When HfO₂ with the monoclinic P21/c structure, Mg acceptors on 3.12% of the cation sublattice, O-site vacancies (1.56%) providing charge compensation (film constrained in plane to the (111) net of the polar phase, biaxially strained by 0%, own lowest-energy orientation, alloy modeled by one Hf₃₁MgO₆₃ SQS) is calculated with DFT-LDA (remark: not checked against measurements; the monoclinic phase is strongly distorted), the energy relative to the polar orthorhombic Pca2_1 film is 55.6 meV per formula unit.
When HfO₂, polar orthorhombic phase (Pca21) (lattice-matched to the polar phase's (001) plane under +2% biaxial strain, in its own preferred orientation by energy) is calculated with r2SCAN meta-GGA (remark: not checked against measurements), the energy relative to the polar orthorhombic Pca2_1 film is -13.3 meV per formula unit.
When tetragonal (P42/nmc) Hf₀.₅Zr₀.₅O₂ doped with 6.25 at.% Ge (cation basis) (film constrained in plane to the (001) net of the polar phase, biaxially strained by -1%, own lowest-energy orientation, alloy modeled by one Hf₁₅Zr₁₅Ge₂O₆₄ SQS) is calculated with r²SCAN+rVV10 (remark: this method missed its lab check), the energy relative to the polar orthorhombic Pca2_1 film is 6.2 meV per formula unit.
We ran DFT-LDA on Hf₀.₅Zr₀.₅O₂, polar orthorhombic phase (Pca21) (film constrained in plane to the (111) net of the polar phase, biaxially strained by +3%, own lowest-energy orientation, alloy modeled by one Hf₁₆Zr₁₆O₆₄ SQS) (remark: not checked against measurements) and found that its energy relative to the polar orthorhombic Pca2_1 film is 0.0 meV per formula unit.
When antipolar o-ZrO₂ (Pbca) with 3.12% Sr cation substitution compensated by 1.56% vacancies on the O sublattice (film constrained in plane to the (111) net of the polar phase, biaxially strained by -1%, own lowest-energy orientation, alloy modeled by one Zr₃₁SrO₆₃ SQS) is calculated with r2SCAN meta-GGA (remark: not checked against measurements), the energy relative to the polar orthorhombic Pca2_1 film is -14.1 meV per formula unit.
We ran DFT-LDA on antipolar o-HfO₂ (Pbca) with 3.12% Sr cation substitution compensated by 1.56% vacancies on the O sublattice (film constrained in plane to the (001) net of the polar phase, biaxially strained by -1%, own lowest-energy orientation, alloy modeled by one Hf₃₁SrO₆₃ SQS) (remark: not checked against measurements) and found that its energy relative to the polar orthorhombic Pca2_1 film is -21.8 meV per formula unit.
When antipolar o-HfO₂ (Pbca) with 3.12% Ca cation substitution compensated by 1.56% vacancies on the O sublattice (film constrained in plane to the (001) net of the polar phase, biaxially strained by +1%, own lowest-energy orientation, alloy modeled by one Hf₃₁CaO₆₃ SQS) is calculated with DFT-LDA (remark: not checked against measurements), the energy relative to the polar orthorhombic Pca2_1 film is -21.5 meV per formula unit.
We ran HSE06 on r²SCAN+rVV10 geometries on P42/nmc tetragonal HfO₂, Ba on 3.12% of cation sites, compensating O vacancies on 1.56% of O sites (film constrained in plane to the (111) net of the polar phase, biaxially strained by 0%, own lowest-energy orientation, alloy modeled by one Hf₃₁BaO₆₃ SQS) (remark: the same calculation in r2SCAN+rVV10 missed its lab check; the tetragonal cell is distorted, and is tetragonal only on average) and found that its energy relative to the polar orthorhombic Pca2_1 film is 46.7 meV per formula unit.
When antipolar o-ZrO₂ (Pbca) (lattice-matched to the polar phase's (001) plane under -3% biaxial strain, in its own preferred orientation by energy) is calculated with DFT (PBEsol) (remark: not checked against measurements), the energy relative to the polar orthorhombic Pca2_1 film is -83.9 meV per formula unit.
When Hf₀.₅Zr₀.₅O₂ with the monoclinic P21/c structure, Gd acceptors on 6.25% of the cation sublattice, O-site vacancies (1.56%) providing charge compensation (film constrained in plane to the (001) net of the polar phase, biaxially strained by -1%, own lowest-energy orientation, alloy modeled by one Hf₁₅Zr₁₅Gd₂O₆₃ SQS) is calculated with DFT-LDA (remark: not checked against measurements), the energy relative to the polar orthorhombic Pca2_1 film is -15.6 meV per formula unit.
When Hf₀.₅Zr₀.₅O₂ (polar orthorhombic Pca2₁) doped with La on 6.25% of the cation sublattice and charge-balanced by vacancies on 1.56% of O sites (film constrained in plane to the (001) net of the polar phase, biaxially strained by -1%, own lowest-energy orientation, alloy modeled by one Hf₁₅Zr₁₅La₂O₆₃ SQS) is calculated with DFT (PBEsol) (remark: not checked against measurements), the energy relative to the polar orthorhombic Pca2_1 film is 0.0 meV per formula unit.
When polar orthorhombic (Pca21) HfO2 with Ce on 6.25% of the cation sites (clamped to the polar phase's (001) plane at -2% biaxial strain, in its own lowest orientation, one quasi-random Hf30Ce2O64 cell) is calculated with r²SCAN+rVV10 (remark: not checked against measurements), the energy relative to the polar orthorhombic Pca2_1 film is -24.4 meV per formula unit.
When tetragonal (P42/nmc) ZrO2 with Ca on 3.12% of the cation sites and compensating vacancies on 1.56% of the O sites (clamped to the polar phase's (111) plane at +2% biaxial strain, in its own lowest orientation, one quasi-random Zr31CaO63 cell) is calculated with r²SCAN+rVV10 (remark: this method missed its lab check; the tetragonal cell is distorted, and is tetragonal only on average), the energy relative to the polar orthorhombic Pca2_1 film is 9.8 meV per formula unit.
When Ge-doped monoclinic ZrO₂ (P21/c) with 6.25% of cation sites substituted (film constrained in plane to the (001) net of the polar phase, biaxially strained by -3%, own lowest-energy orientation, alloy modeled by one Zr₃₀Ge₂O₆₄ SQS) is calculated with r2SCAN meta-GGA (remark: not checked against measurements), the energy relative to the polar orthorhombic Pca2_1 film is -52.0 meV per formula unit.
When antipolar orthorhombic (Pbca) ZrO2 with Gd on 6.25% of the cation sites and compensating vacancies on 1.56% of the O sites (clamped to the polar phase's (111) plane at -1% biaxial strain, in its own lowest orientation, one quasi-random Zr30Gd2O63 cell) is calculated with DFT (PBEsol) (remark: not checked against measurements), the energy relative to the polar orthorhombic Pca2_1 film is -4.9 meV per formula unit.
When polar orthorhombic (Pca21) ZrO2 with Mg on 3.12% of the cation sites and compensating vacancies on 1.56% of the O sites (clamped to the polar phase's (111) plane at -2% biaxial strain, in its own lowest orientation, one quasi-random Zr31MgO63 cell) is calculated with r²SCAN+rVV10 (remark: not checked against measurements), the energy relative to the polar orthorhombic Pca2_1 film is 0.0 meV per formula unit.
We ran r2SCAN meta-GGA on monoclinic (P21/c) Hf0.5Zr0.5O2 with Si on 6.25% of the cation sites (clamped to the polar phase's (001) plane at -3% biaxial strain, in its own lowest orientation, one quasi-random Hf15Zr15Si2O64 cell) (remark: not checked against measurements; the monoclinic phase is strongly distorted) and found that its energy relative to the polar orthorhombic Pca2_1 film is -44.2 meV per formula unit.
When antipolar o-ZrO₂ (Pbca) with 6.25% Al cation substitution compensated by 1.56% vacancies on the O sublattice (film constrained in plane to the (001) net of the polar phase, biaxially strained by -2%, own lowest-energy orientation, alloy modeled by one Zr₃₀Al₂O₆₃ SQS) is calculated with r²SCAN+rVV10 (remark: not checked against measurements), the energy relative to the polar orthorhombic Pca2_1 film is -16.8 meV per formula unit.
When Hf₀.₅Zr₀.₅O₂ (polar orthorhombic Pca2₁) doped with Ca on 3.12% of the cation sublattice and charge-balanced by vacancies on 1.56% of O sites (film constrained in plane to the (111) net of the polar phase, biaxially strained by -2%, own lowest-energy orientation, alloy modeled by one Zr₁₆Hf₁₅CaO₆₃ SQS) is calculated with DFT (PBEsol) (remark: not checked against measurements), the energy relative to the polar orthorhombic Pca2_1 film is 0.0 meV per formula unit.
When tetragonal (P42/nmc) HfO₂ doped with 6.25 at.% Si (cation basis) (film constrained in plane to the (111) net of the polar phase, biaxially strained by +2%, own lowest-energy orientation, alloy modeled by one Hf₃₀Si₂O₆₄ SQS) is calculated with DFT-LDA (remark: the same calculation in r2SCAN+rVV10 missed its lab check; the polar phase is strongly distorted; the tetragonal cell is distorted, and is tetragonal only on average), the energy relative to the polar orthorhombic Pca2_1 film is -24.2 meV per formula unit.
When tetragonal (P42/nmc) ZrO2 with Ti on 6.25% of the cation sites (clamped to the polar phase's (001) plane at -3% biaxial strain, in its own lowest orientation, one quasi-random Zr30Ti2O64 cell) is calculated with DFT (PBEsol) (remark: the same calculation in r2SCAN+rVV10 missed its lab check), the energy relative to the polar orthorhombic Pca2_1 film is -12.0 meV per formula unit.
When polar orthorhombic (Pca21) Hf0.5Zr0.5O2 with Al on 6.25% of the cation sites and compensating vacancies on 1.56% of the O sites (clamped to the polar phase's (111) plane at +2% biaxial strain, in its own lowest orientation, one quasi-random Hf15Zr15Al2O63 cell) is calculated with HSE06 on r²SCAN+rVV10 geometries (remark: not checked against measurements), the energy relative to the polar orthorhombic Pca2_1 film is 0.0 meV per formula unit.
When ZrO₂ (polar orthorhombic Pca2₁) doped with Sc on 6.25% of the cation sublattice and charge-balanced by vacancies on 1.56% of O sites (film constrained in plane to the (111) net of the polar phase, biaxially strained by -2%, own lowest-energy orientation, alloy modeled by one Zr₃₀Sc₂O₆₃ SQS) is calculated with r2SCAN meta-GGA (remark: not checked against measurements), the energy relative to the polar orthorhombic Pca2_1 film is -1.2 meV per formula unit.
We ran DFT (PBEsol) on Pca2₁ Hf₀.₅Zr₀.₅O₂ with 6.25% Ce on the cation sites (film constrained in plane to the (001) net of the polar phase, biaxially strained by +2%, own lowest-energy orientation, alloy modeled by one Hf₁₅Zr₁₅Ce₂O₆₄ SQS) (remark: not checked against measurements) and found that its energy relative to the polar orthorhombic Pca2_1 film is -10.9 meV per formula unit.